DFT results

Within hybrid DFT (HSE06), Al4SiO8 (C2/m) is found to have a minimum first-shell distance around Si of 1.724 Å and a longest Si–X distance (X = first-shell neighbor) of 1.850 Å.
Within AM05, MgFe6As4 (P-6m2) is found to have a density of electronic states g(E) within roughly 0.4 eV on either side of the Fermi level of 1.132 states/eV per atom, a spin polarization P close to the Fermi level of -20.90 % and a largest on-site spin moment of 1.447 μ_B.
Bi2FeCaO6 (R3) was studied in OFR2 (remark: doubtful: it includes the strain energy of another functional's geometry), where its formation energy per atom equals -1.62 eV/atom.
Within SevenNet-l3i5 (machine-learned potential), Sr3PbCu2O6 (P-1) (P-1 order with 44% unlike pairs) is found to have an average volume per atom of 15.0 Å^3/atom.
Within r2SCAN+rVV10, Ti3Te4 (R-3m) is found to have a formation energy per atom of -0.54 eV/atom.
Within DFT (r2SCAN), TaZr4N4 (I4/m) is found to have an average volume per atom of 13.0 Å^3/atom.
Within hybrid DFT (HSE06), BiGa2Sr2 (Cmmm) (under biaxial strain of +1% in the (001) plane) is found to have a density of electronic states g(E) within roughly 0.2 eV on either side of the Fermi level of 0.432 states/eV per atom, a strain energy per atom of 0.980 meV atom⁻¹ and an average in-plane stress (σxx + σyy)/2 (tensile > 0) of 0.573 GPa.
Within hybrid DFT (HSE06), InPd2 (C2/m) is found to have a calculated E_gap of 0.00 eV.
HfZnN2 (I4_1/amd) was studied in DFT (r2SCAN), where its electron effective mass equals 0.39 m_0.
Ag4Ni3Co (R3m) was studied in MACE-MPA-0 (machine-learned potential), where its lowest zone-centre optic mode frequency (negative when imaginary) equals 31.96 cm-1.
XeC2O4F2 (C2/m) (-4.5% biaxial (100) strain at constant perpendicular cell length) was studied in r2SCAN+D3(BJ) (remark: doubtful), where its reciprocal of the direction-averaged inverse hole effective mass equals 3.949 m_0.
Within hybrid DFT (HSE06), TiSiO4 (Pmmm) (under biaxial strain of -3% in the (001) plane) is found to have a calculated lowest direct band-gap energy E_dir of 2.901 eV.